Sc₂CoIr₅B₂ (101) [P4/mbm], non-spin-polarized by DFT (r2SCAN) → work function 3.9 eV
TiPt₂Cu (001) [I4/mmm] by r²SCAN+rVV10 → work function 4.7 eV
LaNi₂Ga₃ (112̄1) [P6/mmm], non-spin-polarized by DFT (r2SCAN) → work function 3.8 eV
La5N4 [Immm], (011) surface by DFT (r2SCAN) → work function 2.4 eV
ScPt₂Si (132) [Cmcm] by DFT (r2SCAN) → work function 4.1 eV
Sc₂Zr₂N₃ (201) [C2/m] by DFT (r2SCAN) → work function 3.2 eV
LiPdCd₃ (001) [Cmcm] by DFT (r2SCAN) → work function 4.0 eV
A15 Cr₃Ir (111) by DFT (r2SCAN) → work function 4.1 eV
Nb₃Mo (110) [P4/mmm] by DFT (r2SCAN) → work function 4.5 eV
Ta₂S (001) [Pbcm] by DFT (r2SCAN) → work function 4.5 eV
Er2Al [Pnma], (103) surface by DFT (r2SCAN) → work function 3.3 eV
Fe₇Al₁₂ (101̄) [P1̄] by DFT (r2SCAN) → work function 4.1 eV
Zn₁₇RhW₁₈N₃₆ (100) [C2/m] by DFT (r2SCAN) → work function 3.8 eV
Ti₂NbGa (001) [Cmcm] by DFT (r2SCAN) → work function 4.3 eV
Sc4As3S [Cmmm], (201) surface by r²SCAN+rVV10 → work function 3.7 eV
Rh2ZrGa [I4/mmm], (100) surface by DFT (r2SCAN) → work function 4.1 eV
Mg₂Ag₅Ga₃ (331̄) [C2/c] by DFT (r2SCAN) → work function 4.2 eV
Co₄Pt₅ (211) [I4/mmm] by DFT (r2SCAN) → work function 4.9 eV
La₂Pt₃GaSi₄ (211) [Ibam] by DFT (r2SCAN) → work function 3.8 eV
ZrVTc₂ (331) [Fm3̄m] by DFT (r2SCAN) → work function 3.9 eV
Sc₂OsPt (111) [Fm3̄m] by DFT (r2SCAN) → work function 3.7 eV
Ti2GaSb3 [P-4m2], (111) surface by DFT (r2SCAN) → work function 4.4 eV
Mn2NbS6 [C2/m], (001) surface by r²SCAN+rVV10 → work function 5.5 eV
Zr6Co2N [P21/c], (001) surface, no spin by DFT (r2SCAN) → work function 3.3 eV
ZrCoGa₅ (112) [P4/mmm], non-spin-polarized by r²SCAN+rVV10 → work function 4.6 eV
LaSnO (102) [P4/nmm] by DFT (PBEsol) → work function 3.0 eV
MnCoP (112) [Pnma] by DFT (r2SCAN) → work function 4.4 eV
SrPt₂As₂ (302̄) [P2₁/c] by DFT (r2SCAN) → work function 3.9 eV
Nb₅Si₂As (310) [I4/mcm] by r²SCAN+rVV10 → work function 4.0 eV
Heusler LiNi₂Sn (311), non-spin-polarized by DFT (r2SCAN) → work function 4.1 eV
Y₃CBi (130) [Cmmm] by DFT (r2SCAN) → work function 2.8 eV
orthorhombic PtSi (011) by DFT (r2SCAN) → work function 5.0 eV; vs measured: PtSi (Pnma): work function = 5.4 eV (approximate mid-value of reported values)